When a B atom (in BH3; bonded to 3 H, and to 2 Si of the surface) of reacted BH3 (inserted into a surface Si-Si bond) on Si(100)-(2×1):Cl with Cl–Si–Si–Cl dimers (coverage 0.85 per nm²) is calculated with HSE06 ΔSCF on r²SCAN+rVV10 geometries (remark: its lab check passed, but had no case like this; other products may be lower), the core-level B 1s binding energy (from the vacuum level of the adsorbate-free surface, calibrated to one measured line) is 193.64 eV.